Task: estimate the r²SCAN+rVV10//rev-vdW-DF2 result for the reaction Ir(hfac)(CO)* → Ir(hfac)* + CO* on Ir(100) (hfac: hexafluoroacetylacetonate) (remark: the same calculation in rev-vdW-DF2 missed its lab check; a bond is so stretched that an adsorbate may be little more than its pieces; the barrier may be far too high, as the path may not begin at the reactant's lowest pose).
Answer: E_TS − E_IS, with the adsorbed reactant as initial state 0.46 eV

Q: What does rev-vdW-DF2 give for an ordered monolayer of the phosphonic acid C11H25O3P (R-PO(OH)2 → RPO3H* + ½ H2, R = undecyl) on bare Ag(111) surface (remark: this kind of calculation missed its lab check)?
A: The grafting density σ with minimum energy per molecule (σ = 3.47, 3.97 or 4.63) is 3.97 molecules/nm².

Task: estimate the LAK with a full core hole on r²SCAN geometries result for an O atom (neighbours Zn at 1.96 Å (which has 4 O), Zn at 1.98 Å (4 O), Zn at 2.03 Å (5 O), In at 2.14 Å (5 O)) in amorphous mixed oxide of indium, gallium and zinc in the atomic proportions 5:1:6 (no defects, quench #7, broadening = 1 eV, energy calibrated to expt. ZnO peak) (remark: such values missed their lab check; a learned potential made the glass).
Answer: oxygen K-edge XAS onset (0.25 Mb cross-section threshold) 532.11 eV, O K-edge absorption centroid position in the 528–548 eV window 538.65 eV, O K-edge XANES peak energy (peak 1 of 2) 534.1 eV and energy of the 2nd of 2 maxima in the oxygen K-edge X-ray absorption spectrum 546.7 eV

Q: What does optB88-vdW//rev-vdW-DF2 give for CH₃CH(CH₃)OH* → CH₃CH(CH₂)OH* + H* on Ru(0001) with 1.3 2,3-dimethylbutadiene molecules per nm² preadsorbed (1.59 nm² cell, dmbd: 2,3-dimethylbutadiene) (remark: the same calculation in rev-vdW-DF2 missed its lab check on clean surfaces' barriers)?
A: The E_TS − E_IS, with the adsorbed reactant as initial state is 0.80 eV.